DFT results

Q: What does SCAN give for alpha-NaFeO2-type SrHfN2 (under biaxial strain of -1% in the (0001) plane)?
A: The energy relative to the unstrained cell is 4.605 meV/atom and the mean in-plane stress, positive in tension is -4.131 GPa.

Q: What does SOGGA give for CdSiN2 (space group I-42d, No. 122) (under biaxial strain of -1.2% in the (001) plane)?
A: The energy relative to the unstrained cell is 2.294 meV/atom and the mean in-plane stress, positive in tension is -2.600 GPa.